First-principles data

cubic O3Y2, Mn_i diffusion, path: the lowest for long-range travel, charge +2 by r2SCAN meta-GGA (remark: a rival form or path lies close; the supercell may bias an open shell's anisotropy; not checked against measurements) → dE_m/dε for in-plane biaxial strain, (001) plane (ε > 0 in tension, min. over orientations) -28 meV/%, highest slope of migration energy vs. tensile biaxial strain in the (001) plane among hop orientations 39 meV/%, minimum strain derivative of the migration barrier over orientations, uniaxial stress along [110] (tensile strain positive) -58 meV/%, upper limit over orientations of the slope of hopping barrier versus tensile strain, uniaxial loading along [110] 67 meV/%